Computed values

crystal	space group	case	theory	net magnetization [Bohr magnetons per atom]
MgMnF6	Fm-3m	spins 90° spiral	HSE12	0.0